harmonic transition-state theory on r2SCAN+rVV10//rev-vdW-DF2 predicts that the reaction Ru(C2H5)Cp(CO)2* → RuCp(CO)2* + C2H5* on Ru(0001) precovered with 1.9 (Cp) per nm² (surface cell area 1.59 nm²) (remark: the same calculation in rev-vdW-DF2 missed its lab check on clean surfaces' barriers; may be too fast, as any rise to the separated fragments isn't counted) has a log10 of the forward rate constant in s⁻¹ (200 °C) of 6.3, a log10 of the forward rate constant in s⁻¹ (300 °C) of 7.4, a log10 of the forward rate constant in s⁻¹ (400 °C) of 8.2 and a log10 of the reaction probability per collision from the gas (300 °C, if the layer doesn't block it) of 0.0.